Calculations on the reaction N2H4(g) + H* → N2H3* + H2(g) (exchange with a surface group; the molecule's H atom bonds to the surface group's H atom, and the rest of the molecule stays on the surface) at a surface Al atom on otherwise pristine AlN(10$\bar{1}$0) surface (calculated in a cell of 1.23 square nanometers) with HSE06-D3(BJ)//r²SCAN+rVV10 (remark: its k-points omit Γ, so the gap may be too wide) yield a computed band gap of the thin slab before the reaction step (surface states included) of 4.07 eV, a highest occupied level of the slab relative to the vacuum level before the reaction of -6.36 eV, a vacuum-aligned lowest empty level of the slab before the surface reaction of -2.29 eV, a computed gap between the highest occupied and lowest unoccupied levels of the reacted thin slab (surface states included, any gaseous product removed) of 3.91 eV, an energy of the slab's highest occupied state with respect to vacuum after reaction and desorption of any gaseous byproduct of -5.74 eV and a slab ε$_{LUMO}$ referenced to the vacuum level (after the step, any evolved gas removed) of -1.83 eV. With HSE06-D3(BJ)//r²SCAN+rVV10, we obtain for the reaction Al-N-H* + AlMe3 → Al-N-AlMe2* + CH4 (next cycle's ligand exchange; following N-H* + AlMe3 → N-AlMe2* + CH4 and then N-AlMe2* + NH3 → N-AlMe(NH2)* + CH4 and then N-AlMe(NH2)* + NH3 → N-Al(NH2)2* + CH4; the grafted Al is bonded to one N and two NH2 of the surface) on β-Si$_{3}$N$_{4}$(0001) with respective NH$_{2}$ and NH surface densities of 6.0 and 6.0 nm⁻² (calculated in a cell of 1.50 square nanometers) a computed band gap of the thin slab before the reaction step (surface states included) of 4.17 eV, a highest occupied level of the slab relative to the vacuum level before the reaction of -5.02 eV and a vacuum-aligned lowest empty level of the slab before the surface reaction of -0.85 eV. With HSE06-D3(BJ)//r²SCAN+rVV10, we obtain for the reaction (O)2AlCl* + H2O → (O)2Al(OH)* + HCl (co-reactant's ligand exchange; following O-H* + AlCl3 → O-AlCl2* + HCl and then O-H* + O-AlCl2* → (O)2AlCl* + HCl; the grafted Al is bonded to two O and one OH of the surface) on amorphous SiO$_{2}$ surface with 4.1 OH groups per square nanometer (calculated in a cell of 1.45 square nanometers) (remark: one patch of a glass that a learned potential made) a computed band gap of the thin slab before the reaction step (surface states included) of 6.75 eV, a highest occupied level of the slab relative to the vacuum level before the reaction of -8.94 eV, a vacuum-aligned lowest empty level of the slab before the surface reaction of -2.19 eV, a computed gap between the highest occupied and lowest unoccupied levels of the reacted thin slab (surface states included, any gaseous product removed) of 7.20 eV, an energy of the slab's highest occupied state with respect to vacuum after reaction and desorption of any gaseous byproduct of -9.23 eV and a slab ε$_{LUMO}$ referenced to the vacuum level (after the step, any evolved gas removed) of -2.03 eV. Calculations on the reaction CH2CH(CH3)2* → H* + CH2C(CH3)2(g) (β-hydride elimination; the group's β H atom goes to a surface Ge atom that is two bonds from its site) at the two atoms of one dimer (Ge-CH2CH(CH3)2 and Ge-H) on otherwise bare Si(001) 2×1 surface whose outermost layer is Ge (calculated in a cell of 2.36 square nanometers) with HSE06-D3(BJ)//r²SCAN+rVV10 (remark: its k-points omit Γ, so the gap may be too wide) yield a computed band gap of the thin slab before the reaction step (surface states included) of 1.29 eV, a highest occupied level of the slab relative to the vacuum level before the reaction of -5.34 eV, a vacuum-aligned lowest empty level of the slab before the surface reaction of -4.05 eV and a computed HOMO–LUMO gap of the thin slab at the TS (including surface states) of 1.15 eV. With HSE06-D3(BJ)//r²SCAN+rVV10, we obtain for the etch step (*Si)2(*SiCl)SiCl → the surface without it + SiCl2(g) (SiCl2 leaving, with its neighbour's Cl; doped with As; As in place of a subsurface Si, two bonds from the site) on Si(100)-(2×1):Cl with one Cl per dimer atom (computational cell spanning 1.18 nm² in the surface plane) (remark: its k-points omit Γ, so the gap may be too wide; the saddle covers only part of the step) a computed HOMO–LUMO gap of the thin slab at the transition state, including surface states of 1.14 eV. Calculations on the etch step (*Ge)GeBr3 → *GeBr + GeBr2(g) (GeBr2 leaving; once the site has reacted with 2 HBr) on Ge(100)-(2×1):H with one H per dimer atom (computational cell spanning 1.28 nm² in the surface plane) with HSE06-D3(BJ)//r²SCAN+rVV10 (remark: its k-points omit Γ, so the gap may be too wide) yield a computed initial thin-slab band gap including surface states of 1.73 eV, a highest occupied level of the slab relative to the vacuum level before reaction of -5.65 eV and a LUMO level of the slab before the etch step (E$_{vac}$ = 0) of -3.92 eV.